Calculated properties

Q: What does r²SCAN give for Be-doped SiGe (F-43m, 3.7×10²⁰ cm⁻³, 1.56% of Ge sites substituted) (ordered alloy host, periodically repeated neutral impurities of -43m point symmetry, r2SCAN lattice of the dopant-free host) (remark: not checked against measurements)?
A: The avg. NN bond length at the Be atom is 2.220 Å, the deviation of the beryllium position from the ideal site is 0.00 Å and the ⟨d_NN⟩ of the replaced atom in the pure host is 2.402 Å.